Computed values

Within LAK ΔSCF on r2SCAN geometries, a Hf atom (bonded to 8 O at 2.07 to 2.42 Å; 3.3 Å into the amorphous HfO2 from the electrode's outer plane) in a stack of a-HfO₂ between two TiN(001) contacts (5.2 extra O/nm²) (remark: atoms' shifts narrowly missed their lab check; one small model of the interface; the stack has a lower, rebuilt form; the oxide's binding energies are probably too high) is found to have a ΔBE (Hf 4f, Fermi-referenced solid minus vacuum-referenced HfF₄ gas) of -8.04 eV.